{"compound": "Rb4SnO4", "space_group": "P-1, triclinic", "system": "absolute temperature 300 K", "method": "DFT-r2SCAN", "intragrain lattice thermal conductivity along a for a grain size of 100 nm [W/m-K]": 0.80, "lattice thermal conductivity along the b axis within a single 100 nm grain [W/m-K]": 0.66, "lattice thermal conductivity along the c axis within a single 100 nm grain [W/m-K]": 0.74}
{"compound": "Cs2MoSe4", "space_group": "Pnma, orthorhombic", "system": "absolute temperature 300 K", "method": "r2SCAN+rVV10", "intragrain lattice thermal conductivity along a for a grain size of 100 nm [W/m-K]": 0.25, "lattice thermal conductivity along the b axis within a single 100 nm grain [W/m-K]": 0.43, "lattice thermal conductivity along the c axis within a single 100 nm grain [W/m-K]": 0.25}